Calculated properties

orthorhombic SnSiGe$_{2}$ in Pmm2, external pressure of 4 GPa by DFT-PBE → volume 24.3 Å³/atom
monoclinic Fe$_{5}$Ni$_{3}$ in C2, under uniaxial strain of -1.5% in the [010] direction by PET-OMat-S (machine-learned potential) → volume 11.3 Å³/atom
CuRu2P2I2 in F-43m, -0.5% uniaxial strain along [111] by DFT-PBE → volume 21.4 Å³/atom
trigonal Ga$_{2}$Al$_{3}$BN$_{6}$ in P3m1 by DFT-PBE → volume 10.3 Å³/atom
orthorhombic GeSi$_{7}$ in Pmm2 by SevenNet-l3i5 (machine-learned potential) → volume 20.8 Å³/atom
orthorhombic GeSi$_{4}$C$_{4}$Sn in Imm2, ε$_{biax}$ = -2% in the (001) plane by MACE-MPA-0 (machine-learned potential) → volume 12.8 Å³/atom
rock-salt MgSe in Fm-3m by AM05 → volume 20.3 Å³/atom
trigonal Zn$_{4}$S$_{3}$Se in P3m1 by DFT (LDA) → volume 19.5 Å³/atom
K4OI2 in I4/mmm, +1% biaxial strain in the (100) plane by PET-OMat-S+D3(BJ) (machine-learned potential) → volume 34.6 Å³/atom
trigonal Fe$_{2}$Ni in P-3m1 by DFT-PBE → volume 11.5 Å³/atom
orthorhombic Sr$_{2}$ZnS$_{3}$ in Pnma, ε$_{biax}$ = +1.2% in the (001) plane by PET-OMAD-S (machine-learned potential) → volume 23.1 Å³/atom
triclinic In$_{2}$Ga$_{4}$ScAlO$_{12}$ in P1 by DFT-PBEsol → volume 11.2 Å³/atom